hydroxylated w-ZnO(0001) with a bridging OH coverage of 5.6 nm⁻², surface Zn atom (bonded to 3 O, and to Cl of the adsorbate; 1.3 Å below the adsorbate-free surface's top heavy atom) beside reacted SiHCl3 (split into Cl2HSi (on O) and Cl (on Zn)), coverage 0.92 per nm²; HSE06 ΔSCF on r2SCAN+rVV10 geometries (remark: its lab check passed, but had no case like this; the slab has an unscreened polarization field; the slab's own field lowers the top's lines by roughly 0.2 eV against the substrate's; its calibration, in a metal, may not carry over; other products may be lower); Zn 2p3/2 binding energy (referenced to the vacuum level of the adsorbate-free surface, calibrated to one measured line): 1024.14 eV